a-Ga-Zn-O (cation ratio Ga:Zn = 5:1), Ga atom (bonded to 5 O; 3.87 Å from the defect) at an O vacancy holding two H (charge +2; as one H on metal and a hydroxyl; the missing O was bonded to 3 Ga; nearest metals Ga at 1.8 Å, Ga at 2.0 Å, Ga at 2.2 Å, Ga at 3.1 Å and Zn at 3.6 Å) by r2SCAN (remark: such values missed their lab check; a learned potential made the glass) -> quadrupole interaction constant C_Q of the ⁷¹Ga nucleus 29.6 MHz, quadrupolar asymmetry 0.83
amorphous mixed oxide of indium, gallium and zinc in the atomic proportions 2:1:2, Ga atom (bonded to 4 O; 3.59 Å from the defect) at interstitial H (charge -1; as a hydroxyl; nearest metals In at 2.7 Å, Zn at 2.7 Å, Zn at 2.7 Å, Ga at 2.9 Å and Zn at 3.0 Å) by LAK on r2SCAN geometries (remark: such values missed their lab check; a learned potential made the glass; metals trap two of the electrons, and in HSE06 such forms are almost never as stable as charge +1; includes a lasting rearrangement of the glass) -> quadrupole interaction constant C_Q of the ⁷¹Ga nucleus 9.7 MHz
amorphous Ga₂O₃ (a-Ga₂O₃), Ga atom (bonded to 5 O; to 4 O without the defect; 2.55 Å from the defect) at interstitial H (charge -1; as a hydroxyl; nearest metals Ga at 2.4 Å, Ga at 2.5 Å, Ga at 2.8 Å, Ga at 3.0 Å and Ga at 3.0 Å) by LAK on r2SCAN geometries (remark: such values missed their lab check; a learned potential made the glass; metals trap two of the electrons; includes a lasting rearrangement of the glass) -> quadrupole interaction constant C_Q of the ⁷¹Ga nucleus 18.8 MHz
amorphous Ga-Zn oxide (Ga:Zn = 2:1), Ga atom (bonded to 4 O; 3.97 Å from the defect) at interstitial H (charge -1; as H on metal; nearest metals Zn at 1.7 Å, Ga at 1.7 Å, Ga at 3.2 Å, Ga at 3.3 Å and Ga at 3.4 Å) by LAK on r2SCAN geometries (remark: such values missed their lab check; a learned potential made the glass; usually not the lowest form at this charge; includes a lasting rearrangement of the glass) -> quadrupole interaction constant C_Q of the ⁷¹Ga nucleus 23.9 MHz
a-In-Ga-O (cation ratio In:Ga = 1:2), Ga atom (bonded to 4 O; 2.87 Å from the defect) at interstitial H (charge -1; as a hydroxyl; nearest metals Ga at 2.4 Å, Ga at 2.6 Å, In at 2.7 Å, Ga at 2.9 Å and In at 2.9 Å) by HSE06 on r2SCAN geometries (remark: such values missed their lab check; a learned potential made the glass; metals trap two of the electrons, and in HSE06 such forms are almost never as stable as charge +1; includes a lasting rearrangement of the glass; the sign means little, as η is near 1) -> quadrupole interaction constant C_Q of the ⁷¹Ga nucleus -12.4 MHz
amorphous mixed oxide of indium, gallium and zinc in the atomic proportions 2:3:1, Ga atom (bonded to 4 O; 3.90 Å from the defect) at interstitial H (charge -1; as a hydroxyl; nearest metals In at 2.6 Å, Ga at 2.8 Å, In at 2.9 Å, Ga at 3.0 Å and In at 3.1 Å) by LAK on r2SCAN geometries (remark: such values missed their lab check; a learned potential made the glass; metals trap two of the electrons, and in HSE06 such forms are almost never as stable as charge +1; includes a lasting rearrangement of the glass) -> quadrupole interaction constant C_Q of the ⁷¹Ga nucleus 14.4 MHz
a-In-Ga-O (cation ratio In:Ga = 1:5), Ga atom (bonded to 4 O; 3.81 Å from the defect) at interstitial H (charge -1; as a hydroxyl; nearest metals Ga at 2.2 Å, Ga at 2.3 Å, Ga at 2.3 Å, Ga at 2.6 Å and Ga at 2.7 Å) by LAK on r2SCAN geometries (remark: such values missed their lab check; a learned potential made the glass; metals trap two of the electrons, and in HSE06 such forms are almost never as stable as charge +1; includes a lasting rearrangement of the glass) -> quadrupole interaction constant C_Q of the ⁷¹Ga nucleus 13.5 MHz
amorphous In-Ga-Zn oxide (In:Ga:Zn = 1:3:6), Ga atom (bonded to 4 O; 3.98 Å from the defect) at an O vacancy (charge +2; the missing O was bonded to 2 Ga and 2 Zn; nearest metals Zn at 2.1 Å, Ga at 2.5 Å, Zn at 2.5 Å, Ga at 3.3 Å and Ga at 3.3 Å) by HSE06 on r2SCAN geometries (remark: such values missed their lab check; a learned potential made the glass; includes a lasting rearrangement of the glass) -> quadrupole interaction constant C_Q of the ⁷¹Ga nucleus 17.5 MHz